Compound	Symmetry	Functional	Optical reflectivity R at 450 nm [%]	Optical reflectivity R at 550 nm [%]	Optical reflectivity R at 633 nm [%]	Optical reflectivity R at 650 nm [%]
Ca₄AgGa₃	Pmm2	DFT (r2SCAN)	55	58	64	64
Ti₂IrGa	F4̄3m	DFT (r2SCAN)	54	55	56	56
RhZn2Al	I-4m2	DFT (r2SCAN)	45	42	46	47
Mg8Au6Al	R-3	DFT (r2SCAN)	64	66	64	64
Pt₄Cu₂In₂B	I4/mmm	DFT (r2SCAN)	54	51	47	47
HfIrPdAl	F4̄3m	DFT (r2SCAN)	33	37	46	45
Pt₃CuSn	C2/c	DFT (r2SCAN)	48	55	59	60
Ba₃AlGe₃	Imm2	DFT (r2SCAN)	43	40	38	37
YSc5Al6	Immm	DFT (r2SCAN)	55	61	61	61
Y₃Cu₂Ga₄	C2/m	DFT (r2SCAN)	40	47	57	58
Sr₂Ir₂Cu	Immm	DFT (r2SCAN)	45	45	44	46
Pd₄BBi	C2/c	DFT (r2SCAN)	50	57	59	59
TlAg2TeBr8	P2/m	r²SCAN+rVV10	35	32	29	28
LuCu5	F-43m	DFT (r2SCAN)	57	62	60	58
YRhInAl₄	P4/mmm	DFT (r2SCAN)	48	51	48	49
ZrAuZnGa	Pmmm	DFT (r2SCAN)	46	45	46	47